{"compound": "bare InAs(110) surface", "system": "neutral Sn atom on In's site, cell cross-section 1.57 nm² parallel to the surface", "method": "r²SCAN+rVV10", "average Sn–host bond length in the topmost atomic layer [angstrom]": 2.66, "⟨d(Sn–host)⟩ for Sn in atomic layer 2 [angstrom]": 2.63, "average bond length between Sn in the third atomic layer and its host neighbors [angstrom]": 2.66, "d̄_Sn-host, fourth atomic layer [angstrom]": 2.67, "mean bond length ⟨d(Sn–host)⟩ for Sn at a site in the 6th atomic layer [angstrom]": 2.67}
{"compound": "argutite (germanium oxide)", "system": "copper on the germanium site, charge -2, spin 1/2, about C2h symmetry, nucleus: Cu with 6 O at 1.95 to 2.05 Å, part of the defect and with the most spin", "method": "hybrid DFT (HSE06)", "remark": "not checked against measurements; the sign means little, as η is near 1", "nuclear quadrupole coupling constant e²qQ/h of ⁶³Cu [MHz]": -141, "η_EFG": 0.94}